r2SCAN on r2SCAN+rVV10 geometries run on MoS2 (2H polytype, P63/mmc) containing 7.7×10²⁰ Fe atoms per cm³ on 4.17% of its Mo lattice sites, no SOC, bulk layered, periodic neutral dopants at the undoped r2SCAN+rVV10 lattice constants, mm2 site (remark: not checked against measurements; another form is close in energy, and other methods may prefer it) finished: Fe-projected weight of the conduction-band edge = 5.9 %, minority-minus-majority spin splitting of the conduction band minimum (CBM) = -0.081 eV